DFT results

1. 3C-SiC (F-43m), H interstitial defect, BTE-RTA, T = 300 K, q = -1, n_def = 1e20 cm⁻³, carrier-phonon scattering not included: HSE06 (partly with r²SCAN force constants) + T-matrix and Boltzmann transport (remark: the same calculation in r2SCAN missed its lab check on dopants that give free carriers; the defect's scattering is probably a little low; may not be converged in the phonon mesh) ν at 50% cumulative κL 3.9 THz, MFP at the 50% point of the phonon thermal conductivity accumulation function 980 nm
2. reaction Al(CH3)2Cl* + RhCl(CO)2* → Al(CH3)2Cl2* + Rh(CO)2* on the Al/Rh-terminated RhAl(110) surface: RPBE//rev-vdW-DF2 (remark: close to its periodic image, so may depend on the cell's size; only an estimate, as no saddle converged; further bonds break past the saddle) activation energy relative to the separately adsorbed reactants 0.78 eV